Computed values

compound  space group  method  remark  result
KBaSnNbO₆  F4̄3m  PBEsol  without LO-TO splitting  highest zone-center phonon 815 cm⁻¹
CsRbClI  P4mm  optB88-vdW  -  calculated smallest direct gap 4.064 eV
VPt₃SSe₇  P3m1  PBE+D3(BJ)  -  magnetic moment 0.1 μB per atom
BaIn₂V₄O₁₂  I4̄  PBE+U  -  lattice constant a 8.113 Å; lattice constant c 10.97 Å